Calculated properties

Task: estimate the r2SCAN meta-GGA result for the 193Ir Mössbauer spectrum of Mg2RhIr (Cm, No. 8).
Answer: isomeric shift of iridium referred to Ir metal 0.53 mm/s

Task: estimate the r2SCAN meta-GGA result for the 193Ir Mössbauer spectrum of MgIrPdSn (F-43m, No. 216).
Answer: isomeric shift of iridium referred to Ir metal -0.39 mm/s and QS(Ir) 0.00 mm/s

Task: estimate the r2SCAN+rVV10 result for the 193Ir Mössbauer spectrum of CsIr2Sb2 (I4/mmm, No. 139).
Answer: isomeric shift of iridium referred to Ir metal -0.89 mm/s

Q: What does r2SCAN meta-GGA give for the 193Ir Mössbauer spectrum of Ca2IrAu3Ga4 (P-4m2, No. 115)?
A: The isomeric shift of iridium referred to Ir metal is -0.56 mm/s.